{"formula": "LuFeCo₂", "sg": "R3̄m", "xc": "DFT-r2SCAN", "theoretical density [g/cm3]": 10.13, "energy relative to competing phases [meV/atom]": 21, "cohesive energy Ec [eV per atom]": 4.81, "electronic DOS g(EF) [per eV per atom]": 0.65}
{"formula": "PuGa4", "sg": "Imma", "xc": "DFT-r2SCAN", "theoretical density [g/cm3]": 9.21, "energy relative to competing phases [meV/atom]": 20, "cohesive energy Ec [eV per atom]": 3.30, "electronic DOS g(EF) [per eV per atom]": 0.47}
{"formula": "Ba₄ZnO", "sg": "Cmcm", "xc": "DFT-r2SCAN", "theoretical density [g/cm3]": 3.89, "energy relative to competing phases [meV/atom]": 48, "cohesive energy Ec [eV per atom]": 3.03, "electronic DOS g(EF) [per eV per atom]": 0.57}
{"formula": "LaRhSi₃", "sg": "I4mm", "xc": "DFT-r2SCAN", "theoretical density [g/cm3]": 6.01, "energy relative to competing phases [meV/atom]": -58, "cohesive energy Ec [eV per atom]": 5.54, "electronic DOS g(EF) [per eV per atom]": 0.36}
{"formula": "TiNi₁₅Si₂₄", "sg": "P3m1", "xc": "DFT-r2SCAN", "theoretical density [g/cm3]": 5.06, "energy relative to competing phases [meV/atom]": 83, "cohesive energy Ec [eV per atom]": 5.00, "electronic DOS g(EF) [per eV per atom]": 0.27}
{"formula": "BiGaTeO₆", "sg": "P3̄1c", "xc": "r2SCAN+rVV10", "theoretical density [g/cm3]": 7.28, "energy relative to competing phases [meV/atom]": -6, "cohesive energy Ec [eV per atom]": 4.35}
{"formula": "anti-Ruddlesden-Popper Sr₄P₂O", "xc": "r2SCAN+rVV10", "theoretical density [g/cm3]": 3.90, "cohesive energy Ec [eV per atom]": 4.34}
{"formula": "Sc₈NiCu₂", "sg": "C2/m", "xc": "DFT-r2SCAN", "theoretical density [g/cm3]": 4.10, "energy relative to competing phases [meV/atom]": 19, "cohesive energy Ec [eV per atom]": 4.25, "electronic DOS g(EF) [per eV per atom]": 0.57}
{"formula": "FeGe₂", "sg": "I4/mcm", "xc": "DFT-PBEsol", "theoretical density [g/cm3]": 8.10, "energy relative to competing phases [meV/atom]": 23, "electronic DOS g(EF) [per eV per atom]": 0.32, "experiment": "density = 7.7 g/cm³ (tetragonal)"}
{"formula": "AlZr₄N₃", "sg": "P6₃/mmc", "xc": "DFT-r2SCAN", "theoretical density [g/cm3]": 6.34, "energy relative to competing phases [meV/atom]": 22, "cohesive energy Ec [eV per atom]": 6.67, "electronic DOS g(EF) [per eV per atom]": 0.24}
{"formula": "Cu₅In", "sg": "P6̄2m", "xc": "DFT-r2SCAN", "theoretical density [g/cm3]": 9.19, "energy relative to competing phases [meV/atom]": 35, "cohesive energy Ec [eV per atom]": 3.63, "electronic DOS g(EF) [per eV per atom]": 0.28}
{"formula": "LiNbWO6", "sg": "R3", "xc": "DFT-r2SCAN", "theoretical density [g/cm3]": 5.98, "cohesive energy Ec [eV per atom]": 6.24}
{"formula": "HfAu₃", "sg": "Pmmn", "xc": "r2SCAN+rVV10", "theoretical density [g/cm3]": 18.04, "energy relative to competing phases [meV/atom]": -13, "cohesive energy Ec [eV per atom]": 5.05, "electronic DOS g(EF) [per eV per atom]": 0.38}
{"formula": "Cu4In", "sg": "I4/m", "xc": "DFT-r2SCAN", "theoretical density [g/cm3]": 9.17, "energy relative to competing phases [meV/atom]": 40, "cohesive energy Ec [eV per atom]": 3.58, "electronic DOS g(EF) [per eV per atom]": 0.29}
{"formula": "AgInSnS₄", "sg": "Imma", "xc": "DFT-r2SCAN", "theoretical density [g/cm3]": 4.92, "energy relative to competing phases [meV/atom]": -22, "cohesive energy Ec [eV per atom]": 3.47, "experiment": "AgInSnS4 (spinel, Fd-3m): density = 4.923 g/cm³ (X-ray density)"}
{"formula": "NdSc₃Zr₄O₁₄", "sg": "R3̄m", "xc": "DFT-r2SCAN", "theoretical density [g/cm3]": 5.21, "energy relative to competing phases [meV/atom]": 202}